Computed values

crystal & system & theory & remark & result \\
\hline
non-crystalline InGaZnO$_{4}$ formed by cooling at 270 kelvin per picosecond & metal with a share of the trapped electrons at an O vacancy holding one H (charge -1; with two electrons trapped on metals) & LAK on r2SCAN geometries & such values missed their lab check; a learned potential made the glass; most sites may ionize in a larger cell; most sites include a lasting rearrangement of the glass; most sites are probably less stable than at charge +1 & magnitude of the ⁶⁷Zn quadrupole coupling constant C_Q, averaged over 9 sites where the metal is Zn 23.9 MHz; minimum magnitude of the ⁶⁷Zn quadrupolar coupling constant C_Q over 9 sites where that atom is Zn 14.8 MHz; maximum absolute nuclear quadrupole coupling constant C_Q of zinc-67 among 9 sites where that atom is zinc 44.3 MHz; site-to-site variation in the absolute ⁶⁷Zn quadrupole coupling constant C_Q (1σ, 9 zinc sites) 10.2 MHz \\
amorphous In-Zn oxide (In:Zn = 1:5) & metal with a share of the trapped electrons at interstitial H (charge -1; with two electrons trapped on metals) & LAK on r2SCAN geometries & such values missed their lab check; a learned potential made the glass; most sites may ionize in a larger cell; some sites include a lasting rearrangement of the glass; most sites are probably less stable than at charge +1 & magnitude of the ⁶⁷Zn quadrupole coupling constant C_Q, averaged over 10 sites where the metal is Zn 18.3 MHz; minimum magnitude of the ⁶⁷Zn quadrupolar coupling constant C_Q over 10 sites where that atom is Zn 7.8 MHz; maximum absolute nuclear quadrupole coupling constant C_Q of zinc-67 among 10 sites where that atom is zinc 33.5 MHz; site-to-site variation in the absolute ⁶⁷Zn quadrupole coupling constant C_Q (1σ, 10 zinc sites) 8.4 MHz \\
amorphous 3:1:1 indium-gallium-zinc oxide & nearest metal to an H on metal at an O vacancy holding one H (charge -1; with two electrons trapped on metals) & LAK on r2SCAN geometries & such values missed their lab check; a learned potential made the glass; most sites may ionize in a larger cell; most sites are probably less stable than at charge +1 & magnitude of the ⁶⁷Zn quadrupole coupling constant C_Q, averaged over 5 sites where the metal is Zn 19.4 MHz; minimum magnitude of the ⁶⁷Zn quadrupolar coupling constant C_Q over 5 sites where that atom is Zn 15.8 MHz; maximum absolute nuclear quadrupole coupling constant C_Q of zinc-67 among 5 sites where that atom is zinc 24.3 MHz; site-to-site variation in the absolute ⁶⁷Zn quadrupole coupling constant C_Q (1σ, 5 zinc sites) 3.3 MHz \\
amorphous In-Ga-Zn oxide (In:Ga:Zn = 1:3:6) & metal with a share of the trapped electrons at interstitial H (charge -1; with two electrons trapped on metals) & LAK on r2SCAN geometries & such values missed their lab check; a learned potential made the glass; some sites may ionize in a larger cell; some sites include a lasting rearrangement of the glass; most sites are probably less stable than at charge +1 & magnitude of the ⁶⁷Zn quadrupole coupling constant C_Q, averaged over 10 sites where the metal is Zn 21.4 MHz; minimum magnitude of the ⁶⁷Zn quadrupolar coupling constant C_Q over 10 sites where that atom is Zn 11.4 MHz; maximum absolute nuclear quadrupole coupling constant C_Q of zinc-67 among 10 sites where that atom is zinc 42.1 MHz; site-to-site variation in the absolute ⁶⁷Zn quadrupole coupling constant C_Q (1σ, 10 zinc sites) 9.2 MHz \\